Computed values

We ran B2GP-PLYP-D3(BJ)//ωB97X-D3(BJ) on the gas-phase DEA channel W(CO)4(py) + e⁻ → W(CO)4⁻ + py (py: pyridine) (remark: not checked against measurements) and found that its thermochemical threshold at 0 K is -0.03 eV.

We ran r2SCAN+rVV10 on the removal of one surface atom as Co(g) on H-adsorbed Co(0001) (θ = 9.5 H/nm², initially adsorbate-free surface) (0.63 nm² cell) (remark: not checked against measurements; an upper bound) and found that its lowest removal energy found among the sites, with any ligands supplied by the surface is 6.42 eV.

We ran r2SCAN with HSE06 band edges on P-site Bi (BiP) in zincblende boron monophosphide (space group F-43m) (in the growth that favours it most, with chemical potentials relative to the elements of 0 eV for Bi and -0.7 eV for P) (remark: not converged with the cell's size; not checked against measurements) and found that its ΔEf(q = 0) with the Fermi energy at the VBM is 3.48 eV and its defect formation energy with EF halfway between the VBM and CBM is 3.48 eV.

We ran ωB97M-V//r2SCAN+rVV10 on RuO4 on mono-F-terminated Si(100)-(2×1), both dimer atoms carrying one F each (coverage 0.85 per nm², intact) (remark: not checked against measurements; at best metastable, as a reacted form is lower in r2SCAN+rVV10) and found that its ΔE_ads (negative means binding) is -0.53 eV.

We ran r2SCAN+rVV10 on the band of the W-O stretch of O bonded to Ga and W (mixed with the Ga-O stretch of O bonded to Ga and W; one mode per cell) at the reacting site after the step O-WF5* + H2O → O-WF4(OH)* + HF (earlier: WF6 binds at O-H and loses F as HF) on amorphous InGaZnO4 with 6.9 OH per nm² (1.2 nm² cell) (remark: one small patch, and a learned potential made the glass; the product may have lower forms) and found that its ⟨d⟩ of the stretching bonds is 1.801 Å, its Cartesian interatomic force constant along the bond is 28.7 eV/Å² and its portion of the band attributable to the stated motion is 73 %.

When hydrolytic Si–N scission mediated by aqueous H3PO4 in a Si(NHSiH3)2F-NHSiH3 cluster representing silicon nitride (3 further explicit waters, etchant at 1 mol/L, associative path) is calculated with ωB97M-V/SMD//B3LYP-D4 (remark: this method missed its lab check), the Eel(TS2, H transfer) − Eel(separated reactants) is -33.2 kJ mol⁻¹ and the E_elec(TS3, H transfer) − ΣE_elec(isolated reactants) is -32.6 kJ mol⁻¹.

We ran optB88-vdW//rev-vdW-DF2 on C2H5(ads) → C2H4(ads) + H(ads) on C54-TiSi2(131) (Si/Ti termination, a < b < c) (remark: the same calculation in rev-vdW-DF2 missed its lab check) and found that its activation energy (Ea) relative to the adsorbed reactant state is 0.64 eV.

When P at an interstitial site (P_i) in ordered Hf0.5Zr0.5O2 (space group P21) (an ordered alloy) is calculated with r2SCAN (remark: the guest may have taken a host atom's site; this charge state isn't settled), the phosphorus Bader net charge at a total defect charge of -5 is -1.43 e.

When the band of the Si-O stretch of OH bonded to Si (mixed with the bend of OH bonded to Si; motion of the slab's own bonds; 6 modes per cell) at the reacting site before the step O-H* + SiMe3(NC4H8) → O-SiMe2(NC4H8)* + CH4 on α-cristobalite SiO2(101) with a single-silanol density of 4.9 nm⁻² (1.6 nm² cell) is calculated with PBEsol (remark: such values missed their lab check in r2SCAN+rVV10), the harmonic band position averaged over modes with intensities as weights is 906 cm⁻¹.

We ran r2SCAN on a Zn atom (bonded to 4 O at 1.93 to 2.04 Å) (the higher in coupling of 2 such) in amorphous Ga-Zn mixed oxide with a molar Ga-to-Zn ratio of 1:2 (defect-free, quenched sample 4) (remark: such values missed their lab check; a learned potential made the glass) and found that its ⁶⁷Zn quadrupolar coupling constant C_Q is 16.1 MHz and its quadrupolar asymmetry parameter ηQ is 0.77.

When Al-site Ni (NiAl) in aluminium nitride (charge 0, spin 3/2, about C3v symmetry) is calculated with DD-PBE0 on HSE06 geometries, the total net spin on aluminum atoms is 0.08 electrons, the total net spin on nitrogen atoms is 0.95 electrons and the total net spin on nickel atoms is 1.97 electrons.

We ran r2SCAN on an O atom (bonded to 1 In, 1 Ga and 1 Zn; 2.93 Å from the defect) at interstitial H (charge -1; as a hydroxyl; nearest metals Ga at 2.5 Å, Zn at 2.6 Å, Zn at 2.6 Å, Zn at 2.9 Å and Ga at 2.9 Å) in amorphous 1:1:4 indium-gallium-zinc oxide (remark: not checked against measurements; a learned potential made the glass; it may ionize in a larger cell; metals trap two of the electrons, and in HSE06 such forms are almost never as stable as charge +1; without the cell's charged background, about 0.2 eV higher per unit of positive charge; with the core hole its sign may differ) and found that its initial-state ΔBE(O 1s) vs. the O mean in the defect-free film is 0.40 eV and its O 1s binding energy shift in the initial-state approximation, relative to the same atom without the defect is 0.07 eV.